In4AlP2Sb3 (Imm2)
functional: LAK
hole eff. mass (directional harmonic avg.): 0.133 m_0

tetragonal Zr2Pd2Sn (P4/mbm)
functional: HSE06
calculated band gap: 0.0 eV

trigonal TiMoTaO6 (P-31c), -1.5% axial strain in the [11-20] direction
functional: HSE06
total magnetic moment per atom: 0.3 μ_B/atom

monoclinic Sn2BiGaSe2S3 (Cm), constrained to the Sn2BiSbSe2S3 lattice
functional: HSE06
calculated direct band gap: 1.373 eV
median of the energy distribution of optical transitions: 3.357 eV